According to PET-OMAD-S (machine-learned potential), ordered KCaAs₀.₅Sb₀.₅ in #99 has a Hill shear modulus of 10.01 GPa, an E_VRH of 25.76 GPa, a C11 of 39.63 GPa, a C12 of 4.60 GPa, a C13 of 14.98 GPa and a C33 of 32.63 GPa.
At the rigid-ion Morse (force field) level, SnTiBa₂O₆ in #25 (remark: doubtful) shows an average volume per atom of 13.4 Å^3/atom.